First-principles data

Q: What does r²SCAN give for self-trapped holes (a peroxide at charge +2) in amorphous In-Zn oxide (In:Zn = 1:5) (on atoms within a few Å of an O site at the top of the valence band, originally bonded to Zn at 1.93 Å, Zn at 1.94 Å, Zn at 1.97 Å, Zn at 2.49 Å) (remark: a learned potential made the glass; not checked against measurements, and a related check on crystals missed; one site in one model; the holes would rather be in the valence band)?
A: The (2+/0) charge transition level below the CBM is 1.08 eV and the (2+/0) charge transition level above the VBM is -0.21 eV.

Task: estimate the r2SCAN+rVV10 result for an O atom (in O2S; bonded to S) of reacted SO2 (inserted into a surface Si-Si bond) on hydrogen-passivated Si(100)-2×1 surface with a single H on every dimer atom (coverage 0.85 per nm²) (remark: other products may be lower).
Answer: interatomic distance between bonded O and S atoms 1.47 Å and Δz above the uppermost heavy atom of the adsorbate-free surface 2.9 Å

Q: What does HSE give for N on O's site next to Si on In's site in bixbyite In2O3 (Ia-3) (charge +3, spin 1/2, on the In site with 6 O at a mean 2.19 Å, about C1 symmetry, nucleus: In with 6 O at 2.11 to 2.35 Å, 3.22 Å from the atom with the most spin) (remark: the isotropic part lacks core polarization)?
A: The principal ¹¹⁵In hyperfine coupling constant of smallest magnitude is 35.1 MHz, the principal ¹¹⁵In hyperfine coupling constant of intermediate magnitude is 35.4 MHz and the ¹¹⁵In HFC tensor principal value of greatest magnitude is 50.9 MHz.

Q: What does HSE06 on r2SCAN geometries give for an O atom (bonded to 1 In and 2 Ga; 3.71 Å from the defect) at an O vacancy (charge +2; the missing O was bonded to 1 In and 3 Ga; nearest metals In at 2.0 Å, Ga at 2.2 Å, Ga at 2.4 Å, Ga at 2.8 Å and Ga at 3.3 Å) in amorphous In-Ga oxide (In:Ga = 1:5) (remark: such values missed their lab check; a learned potential made the glass; includes a lasting rearrangement of the glass)?
A: The ¹⁷O NMR quadrupolar coupling parameter C_Q is 5.23 MHz.

Q: What does RPBE//rev-vdW-DF2 give for CCCCC* → CCC* + C2* on the Al-terminated γ-TiAl (110) surface (remark: the saddle has no imaginary mode on a rigid slab; the barrier may be too low, as DFT didn't follow the whole path)?
A: The energy barrier for the surface reaction from the adsorbed initial state is 1.31 eV.

Q: What does r2SCAN-D4/SMD//B3LYP-D4 give for the aqueous cleavage of the Si-Si bond of SiH-Si at a corner of a ten-atom cage cut from silicon and capped with H, as on a (111) face (a cluster model of silicon) by F⁻ (3 further explicit waters, etchant at 1 mol/L, associative path) (remark: this method missed its lab check)?
A: The reactant-complex free energy at 25 °C, referenced to the free reactants is 31.2 kJ/mol, the relative Gibbs energy of TS1 (Si-F formation, 25 °C, separated reactants taken as zero) is 73.6 kJ/mol, the ΔG of the first intermediate (adduct) vs. separated reactants at 25 °C is 56.0 kJ/mol, the relative free energy of the bond-cleaved second intermediate bearing a new group on its center (25 °C, sum of isolated reactants set to zero) is 94.2 kJ/mol, the Gibbs free energy change ΔG from the free reactants to the 3rd intermediate (bond broken, central atom bearing a new group) at 25 °C is 106.8 kJ/mol and the Gibbs free energy of the fourth transition state (H transfer) relative to the separated reactants at 25 °C is 100.2 kJ/mol.

Q: What does PBE0-D3(BJ)//ωB97X-D3(BJ) give for gaseous Ru(allyl)(CO)⁺ (singlet, cation of: (allyl)(carbonyl)ruthenium)?
A: The singlet–triplet splitting ΔEST (triplet minus singlet, no ZPE) is 0.29 eV.

Q: What does PBEsol on r2SCAN geometries give for Mg_Ir at the (110) APB in AlIr (No. 221) (with a shift of 1/2[1-11], after sliding sideways from the ideal structure) (remark: not checked against measurements)?
A: The E_seg at the site nearest the fault plane, negative for binding is -0.765 eV.

Task: estimate the r2SCAN on r2SCAN+rVV10 geometries result for the reaction Ti-O + H2O → Ti-OH + H-O of one molecule with one Ti-O bond in TiSi2O6 with an amorphous structure (at one 1.81 Å bond picked as typical, with the attacked Ti bonded to 4 O, and the leaving O to 1 Si and 1 Ti at an angle of 155° to the bond) (remark: barely checked against measurements; a learned potential made the glass; other bonds change too; probably about 0.2 eV too low, to judge by coupled cluster on molecules; the search is unsure in glasses with a metal; the attacked bond doesn't fully break).
Answer: ETS − E(lowest state of the molecule beside the bond) 0.80 eV

Q: What does r2SCAN ΔSCF on r2SCAN+rVV10 geometries give for an O atom (in a molecule with no bond to the surface; bonded to H and C; donating an H bond to O) of intact adsorbed HCOOH on α-cristobalite SiO2(101) with 2.4 OSiMe3 and 2.4 OH per nm² (coverage 0.61 per nm²) (remark: not checked against measurements; one of several forms of this termination; at best metastable, as a reacted form is lower)?
A: The O 1s binding energy shift relative to O bonded to H and C in gas-phase HCOOH is -1.87 eV, the initial-state part of the O 1s shift (relative to O bonded to H and C in gaseous HCOOH) is -0.51 eV and the final-state (screening) part of the O 1s shift (relative to O bonded to H and C in gaseous HCOOH) is -1.36 eV.

Task: estimate the transition-state theory on rev-vdW-DF2//r2SCAN+rVV10 result for the reaction MoCl5 → MoCl4* + Cl* at a full inhibitor layer of butylphosphonic acid (bound by BuPO3H2 + OH* → PC4H10O3* + H2O; 3.4 per nm²) on amorphous TiO2 with 4.1 OH per nm² (1.46 nm² cell, gas at 10 Pa) (remark: not checked against measurements; a higher saddle may lie on the way; an unconfirmed saddle; one patch of a glass that a learned potential made; with estimated vibrations).
Answer: log10[k(400 °C)/s⁻¹] for the adsorbed precursor state reacting 0.0

Task: estimate the ωB97M-V//r2SCAN+rVV10 result for Cl2 adsorbed on bare α-Al2O3(0001) (coverage 0.73 per nm², intact) (remark: not checked against measurements; at best metastable, as a reacted form is lower in r2SCAN+rVV10).
Answer: adsorption energy E_ads (negative = exothermic) -0.37 eV